DFT results

* tetragonal Li2CdSiSe4 (I-42m, tetragonal): PET-OMAD-S (machine-learned potential) cell volume per atom 23.4 Å³/atom
* orthorhombic HfTaGe (Ima2, orthorhombic): DFT-r2SCAN cell volume per atom 17.8 Å³/atom